First-principles data

With DFT-r2SCAN, we obtain for GaAuSi [#12] an ε$_{2}$^inter(0.5 eV) of 40, an ε$_{2}$^inter(0.75 eV) of 33, an ε$_{2}$^inter(1 eV) of 31, an ε$_{2}$^inter(1.25 eV) of 32, an ε$_{2}$^inter(1.5 eV) of 32 and an ε$_{2}$^inter(2 eV) of 29.